Simulation summary

compound; space group; theory; length of lattice vector a [Å]; unit-cell edge length c [Å]
ordered MgSn0.25Si0.75N2; P-4, tetragonal; PBEsol; 4.659; 8.401